Computed values

Within DFT (r2SCAN), La,Ta co-doped antipolar orthorhombic Pbca ZrO2 with 6.25% La and 6.25% Ta on the cation sites (-2% biaxial strain relative to the polar phase's (001) plane, lowest-energy orientation for this phase, one Zr28La2Ta2O64 SQS cell) (remark: not checked against measurements) is found to have an energy relative to the polar o-phase (Pca2_1) film of -36.0 meV per formula unit.